DFT results

r²SCAN gives Al on Hf's site next to N on O's site in HfZrO4 [Pc] (polar orthorhombic phase, Hf and Zr in alternate (001) planes, charge +3, at a 3-fold site of O, C1 symmetry, atom: the defect's Al, with 4 O, 1 N, 1 Hf and 1 Zr as neighbours) a single-atom (Einstein) wavenumber (stiffest axis, with all other atoms held) of 564 cm-1, a single-atom (Einstein) wavenumber (middle axis, with all other atoms held) of 471 cm-1 and a single-atom (Einstein) wavenumber (softest axis, with all other atoms held) of 376 cm-1.
r²SCAN gives the Al<sub>Si</sub>–N<sub>Si</sub> center in diamond cubic Si [Fd-3m] (charge -1, Cs symmetry, atom: the defect's N, with 2 Si and 1 Al as neighbours) a single-atom (Einstein) wavenumber (stiffest axis, with all other atoms held) of 670 cm-1, a single-atom (Einstein) wavenumber (middle axis, with all other atoms held) of 575 cm-1 and a single-atom (Einstein) wavenumber (softest axis, with all other atoms held) of 297 cm-1.
r²SCAN predicts that the point defect N<sub>i</sub> in w-AlN (charge +3, Cs symmetry, atom: the defect's N, with 1 N and 1 Al as neighbours) has a single-atom (Einstein) wavenumber (stiffest axis, with all other atoms held) of 1482 cm-1, a single-atom (Einstein) wavenumber (middle axis, with all other atoms held) of 300 cm-1 and a single-atom (Einstein) wavenumber (softest axis, with all other atoms held) of 283 cm-1.
RPBE at r2SCAN's lattice gives a sulfur dopant on a carbon site neighboring a vanadium dopant on a silicon site in 4H-SiC (4H polytype, charge +3, C3v symmetry, atom: the defect's S, with 3 Si and 1 V as neighbours) a single-atom (Einstein) wavenumber (stiffest axis, with all other atoms held) of 394 cm-1.